First-principles data

Task: estimate the rev-vdW-DF2//r2SCAN+rVV10 result for the reaction MoCl5 → MoCl4* + Cl* at a full inhibitor layer of 1-hexene (bound by BuCHCH2 → C6H11* + ½ H2; 3.4 per nm²) on clean W(110) surface (A = 1.48 nm² per cell) (remark: not checked against measurements; from a constrained structure, not a true saddle; the inhibitors move aside, over an unknown barrier; the top may be a constrained point on the way into the layer).
Answer: apparent barrier (transition state vs. separated reactants) -1.03 eV and shift of the transition-state energy by the inhibitor, inhibited less uninhibited surface, each at its best site 5.11 eV

Task: estimate the optB88-vdW//r2SCAN+rVV10 result for the reaction Hf(NMe2)4 → Hf(NMe2)3* + NMe2* (Hf(NMe2)4 = tetrakis(dimethylamido)hafnium) at a full inhibitor layer of butanal (bound by butanal → C4H7O* + H*; 3.8 per nm²), less one molecule per cell, on bare C54-TiSi2(001) (1.57 nm² cell) (remark: not checked against measurements; from a constrained structure, not a true saddle; the inhibitors move aside, over an unknown barrier; the slab has a lower form).
Answer: apparent barrier (transition state vs. separated reactants) 0.65 eV, reaction barrier from the adsorbed state 1.96 eV and shift of the transition-state energy by the inhibitor, inhibited less uninhibited surface, each at its best site 3.36 eV

Q: What does rev-vdW-DF2//r2SCAN+rVV10 give for the reaction Ru(EtCp)2 → C14H17Ru* + H* (by C-H scission; Ru(EtCp)2 = bis(ethylcyclopentadienyl)ruthenium) at a full inhibitor layer of methoxytrimethylsilane (bound by SiMe3(OMe) → SiC4H11O* + ½ H2; 2.5 per nm²), less one molecule per cell, on clean Ru(0001) surface (A = 1.57 nm² per cell) (remark: not checked against measurements; a higher saddle may lie on the way)?
A: The apparent barrier (transition state vs. separated reactants) is 0.14 eV, the reaction barrier from the adsorbed state is 0.92 eV and the shift of the transition-state energy by the inhibitor, inhibited less uninhibited surface, each at its best site is 1.97 eV.

Task: estimate the PBE0-D3(BJ) on r2SCAN+rVV10 geometries result for the reaction Si-N + HF → Si-F + H-N of one molecule with one Si-N bond in amorphous SiBCN network in which 8% of the atoms are hydrogen (simulation cell Si28B24N54C8H10) (lowest identified by screening such bonds) (remark: barely checked against measurements; the glass is a bond-switching model; this glass's gap and easiest reactions may be those of defects; probably about 0.2 eV too low, to judge by coupled cluster on molecules; the molecule may have easier ways to react; the attacked bond doesn't fully break).
Answer: reaction barrier measured from the free molecule and the empty glass -0.61 eV